Computed values

compound & space group & case & theory & remark & result \\
\hline
Fe3Al & Fm-3m & Au substituting for Fe (next to 8 Fe), 1 in 24 & r2SCAN & - & N(E) within ~0.4 eV of EF 0.774 states/eV per atom; spin polarisation near the Fermi level -55.96 %; maximum local spin moment 2.688 Bohr magnetons \\
ordered SnSe0.625S0.375 & P1 & - & HSE06 & - & calculated energy gap 1.12 eV \\
AsNdOZn (100) surface & P4/nmm & slab thickness = 4.0 Å & PBEsol & doubtful: the result may have an error that comes from the set-up or the analysis & maximum local spin moment 2.891 Bohr magnetons \\
Cl6FeFr2Na (110) surface & Fm-3m & slab thickness = 14.6 Å & r2SCAN & - & maximum local spin moment 4.066 Bohr magnetons \\
CuCd6InO8 & P-42m & neutral O vacancy (next to 3 Cd and 1 In), 32-atom cell & PBEsol+DMFT & - & maximum dynamically screened moment of a d shell in the paramagnetic state 0.002 Bohr magnetons; maximum instantaneous local moment of a d shell 0.154 Bohr magnetons \\
Nb3S6Sn & P6322 & - & r2SCAN+SOC & - & N(E) within ~0.4 eV of EF 0.327 states/eV per atom \\
Ag2In2S5Zn (010) surface & Cm & slab thickness = 6.0 Å & PBEsol & - & E_vac − E_VBM 5.00 eV \\
Au3CuIn2 & P4mm & gallium atom occupying an indium lattice site (next to 6 Au and 4 Cu), 1 out of 8 & r2SCAN & - & N(E) within ~0.4 eV of EF 0.316 states/eV per atom \\
C3Hf4N3Zr2 & Pmm2 & neutral vacant zirconium site (site 2 of 2), 24-atom cell, μi = μi(pure element) & PBEsol & - & E_f 5.21 eV \\
CaHgO2 (11-20) surface & P63/mmc & slab thickness = 7.1 Å & HSE06 & - & calculated lowest direct bandgap 3.805 eV \\
Cs4O4Ru (100) surface & I4/m & slab thickness = 12.8 Å & PBEsol & not the ground state & E_surf 0.33 J m⁻² \\
Cd5PbS2Se4 & Cm & neutral vacant cadmium site (site 2 of 5), 36-atom cell, μi = μi(pure element) & GAM & doubtful: it includes the strain energy of another functional's geometry & E_f 1.15 eV \\
ordered Zn0.5Cd0.5Te & R3m & indium atom occupying a zinc lattice site, 1 out of 7 & r2SCAN & doubtful & energy of substitution 0.83 eV \\
HgBiAs & R3m & (11-20) surface, 4.0 Å film & SG4 & - & E_vac − EF 4.27 eV \\
cubic O2Zn (110) surface & - & slab thickness = 8.6 Å & mTASK & - & E_vac − E_VBM 5.12 eV \\
TiIrGe & P-6m2 & (11-20) surface, 10.6 Å film & MACE-MPA-0 (machine-learned potential) & - & E_surf 1.91 J m⁻² \\
Al2Cu4Y (101) surface & I4/mmm & slab thickness = 7.9 Å & PBEsol & - & E_surf 1.65 J m⁻² \\
Al5As4Ga3P4 & Cm & - & LDA & - & CBM effective mass 0.22 mₑ \\
MgCdIn4O8 & R3m & neutral In vacancy (4-fold site), 28-atom cell, from the pure elements & r2SCAN & - & E_f 8.51 eV \\
Co2Fe3MnSiSn & P-4m2 & - & PBEsol & - & net spin moment 1.13 μB per atom \\
Au5In & R32 & Sn substituting for In, 1 in 4 & r2SCAN & - & lattice constant a 5.063 Å; cell length c 14.78 Å; avg. dopant–NN distance (12 neighbors) 2.973 Å; lattice volume change on a per-atom basis 0.349 % \\
InGa3AlP5 & P1 & - & r2SCANh & - & calculated widest band gap in the vicinity of the Fermi level 2.258 eV; calculated HOMO-LUMO gap 2.258 eV \\
O7V2Y2 (110) surface & C2/m & slab thickness = 5.3 Å & r2SCAN & - & electron affinity 3.45 eV \\
CuNbPtRh & I-4m2 & palladium atom occupying a rhodium lattice site, 1 out of 8 & r2SCAN+rVV10 & - & energy of substitution 0.22 eV \\